Computed values

YScCu in P4/nmm, neutral Y-on-Sc antisite, 24-atom cell | r2SCAN+SOC | electronic DOS in a window of about ±0.4 eV centered on the Fermi energy: 1.050 states/eV per atom